Computed values

Al2 Au1 (#225), one Ar atom captured by the Au monovacancy / r²SCAN+rVV10 on rescaled r²SCAN geometries (remark: not checked against measurements) / log10 of the vacancies per host atom needed to trap half of the Ar (100 °C) -34.3 / log10 of the vacancies per host atom needed to trap half of the Ar (400 °C) -19.5 / log10 of the vacancies per host atom needed to trap half of the Ar (800 °C) -12.5